{"compound": "gas-phase reaction TiF4(py) → TiF4 + pyridine", "system": "py: pyridine", "method": "ωB97M-V//PBE0-D3(BJ)", "remark": "not checked against measurements", "bond dissociation enthalpy at 298 K [kJ/mol]": 81.1, "free energy change ΔG for the reaction at 298 K, 1 bar [kJ/mol]": 38, "free energy change ΔG for the reaction at 500 K, 1 bar [kJ/mol]": 6, "free energy change ΔG for the reaction at 700 K, 1 bar [kJ/mol]": -24}
{"compound": "gas-phase reaction SF5 → SF4 + F", "method": "ωB97M(2)//PBE0-D3(BJ)", "remark": "not checked against measurements", "bond dissociation enthalpy at 298 K [kJ/mol]": 154.8}
{"compound": "gas-phase reaction Ga(SiMe3)Cl2 → GaCl2 + SiMe3", "method": "CCSD(T)//PBE0-D3(BJ)", "remark": "not checked against measurements", "bond dissociation enthalpy at 298 K [kJ/mol]": 310.0}
{"compound": "gas-phase reaction CoCp(CO)(N2) → CoCp(CO) + N2", "method": "ωB97M(2)//PBE0-D3(BJ)", "remark": "this method missed its lab check; far from the other functionals; a ground state's spin is unsure", "bond dissociation enthalpy at 298 K [kJ/mol]": 170.1}
{"compound": "the gas-phase reaction GeH3Br → GeH3 + Br", "method": "PBE0-D3(BJ)", "bond dissociation enthalpy at 298 K [kJ/mol]": 340.0, "ΔS of reaction at T = 298 K and p = 1 bar [J/(mol K)]": 129}
{"compound": "gas-phase reaction TeI2 → TeI + I", "method": "r2SCAN-D4//PBE0-D3(BJ)", "remark": "spin-orbit coupling is treated only roughly", "bond dissociation enthalpy at 298 K [kJ/mol]": 147.0}
{"compound": "gas-phase reaction WCl4(NMe2)2 → WCl3(NMe2)2 + Cl", "method": "r2SCAN-D4//PBE0-D3(BJ)", "bond dissociation enthalpy at 298 K [kJ/mol]": 275.1}
{"compound": "the gas-phase reaction IrCp(CO)(CNMe) → IrCp(CO) + CNMe", "system": "CNMe: methyl isocyanide", "method": "PBE0-D3(BJ)", "remark": "not checked against measurements; a ground state's spin is unsure", "bond dissociation enthalpy at 298 K [kJ/mol]": 296.1, "ΔS of reaction at T = 298 K and p = 1 bar [J/(mol K)]": 161}
{"compound": "gas-phase reaction Ni(thd)2 → Ni(thd) + thd", "system": "thd: 2,2,6,6-tetramethyl-3,5-heptanedionato", "method": "PBE0-D3(BJ)", "remark": "not checked against measurements; a ground state's spin is unsure", "bond dissociation enthalpy at 298 K [kJ/mol]": 380.5, "ΔS of reaction at T = 298 K and p = 1 bar [J/(mol K)]": 251}
{"compound": "the gas-phase reaction Mo(NtBu)2H2 → Mo(NtBu)2H + H", "method": "ωB97M-V//PBE0-D3(BJ)", "remark": "not checked against measurements", "bond dissociation enthalpy at 298 K [kJ/mol]": 301.2, "free energy change ΔG for the reaction at 298 K, 1 bar [kJ/mol]": 264, "free energy change ΔG for the reaction at 500 K, 1 bar [kJ/mol]": 239, "free energy change ΔG for the reaction at 700 K, 1 bar [kJ/mol]": 212}
{"compound": "the gas-phase reaction ZnH(NH2) → ZnH + NH2", "method": "r2SCAN-D4//PBE0-D3(BJ)", "remark": "not checked against measurements", "bond dissociation enthalpy at 298 K [kJ/mol]": 340.3}
{"compound": "gas-phase reaction WF2 → WF + F", "method": "ωB97M-V//PBE0-D3(BJ)", "remark": "spin-orbit coupling is treated only roughly; a ground state's spin is unsure", "bond dissociation enthalpy at 298 K [kJ/mol]": 610.6, "free energy change ΔG for the reaction at 298 K, 1 bar [kJ/mol]": 568, "free energy change ΔG for the reaction at 500 K, 1 bar [kJ/mol]": 537, "free energy change ΔG for the reaction at 700 K, 1 bar [kJ/mol]": 506}